Q: What does r2SCAN on HSE06 geometries give for Ca incorporated on the Al sublattice neighboring Ca incorporated on the Al sublattice in AlN (charge +1, spin 3/2, about C1 symmetry) (remark: the ground state is unsure)?
A: The N↑ − N↓ summed over all Al atoms is -0.01 electrons, the N↑ − N↓ summed over all Ca atoms is 0.14 electrons and the N↑ − N↓ summed over all N atoms is 2.87 electrons.

Task: estimate the DD-PBE0 on HSE06 geometries result for Ga incorporated on the Al sublattice neighboring a H interstitial in α-Al₂O₃ (space group R-3c) (charge 0, spin 1/2, about C3 symmetry) (remark: this charge is never the stable one).
Answer: N↑ − N↓ summed over all Al atoms 0.01 electrons, N↑ − N↓ summed over all Ga atoms 0.00 electrons, N↑ − N↓ summed over all H atoms 0.65 electrons and N↑ − N↓ summed over all O atoms 0.34 electrons

Q: What does HSE06 give for Al incorporated on the Ge sublattice neighboring Ga incorporated on the Ge sublattice in tetragonal GeO₂ (charge -1, spin 1/2, about Cs symmetry)?
A: The N↑ − N↓ summed over all Al atoms is -0.01 electrons, the N↑ − N↓ summed over all Ga atoms is -0.01 electrons, the N↑ − N↓ summed over all Ge atoms is -0.01 electrons and the N↑ − N↓ summed over all O atoms is 1.03 electrons.

Q: What does r2SCAN on HSE06 geometries give for Al incorporated on the Hf sublattice neighboring Zr incorporated on the Hf sublattice in monoclinic HfO₂ (space group P2₁/c) (charge 0, spin 1/2, about C1 symmetry) (remark: a lower, rearranged state exists)?
A: The N↑ − N↓ summed over all Al atoms is -0.01 electrons, the N↑ − N↓ summed over all Hf atoms is -0.03 electrons, the N↑ − N↓ summed over all O atoms is 1.04 electrons and the N↑ − N↓ summed over all Zr atoms is 0.00 electrons.